Computed values

Ba-Ca compound Ba$_{3}$Ca (P-6m2) by DFT (r2SCAN) => density of states within about 0.2 eV of the Fermi energy 1.477 states/eV per atom, avg. Fermi velocity v$_{F}$ 2.088 10⁵ m/s
Tm-Ni-Al compound Tm$_{2}$Ni$_{2}$Al (Immm) by DFT (PBEsol) => density of states within about 0.2 eV of the Fermi energy 3.961 states/eV per atom, spin polarization near E$_{F}$ -82.98 %, largest on-site spin moment 1.355 μ_B
Ti4NbGa3 (I4/mmm), (100) surface, 10.9 Å film by hybrid DFT (HSE06) => density of states within about 0.2 eV of the Fermi energy 0.427 states/eV per atom
CaAu4Cd2 (I4/mmm), (100) surface, 3.5 Å film by DFT (PBEsol) (remark: doubtful) => density of states within about 0.2 eV of the Fermi energy 0.501 states/eV per atom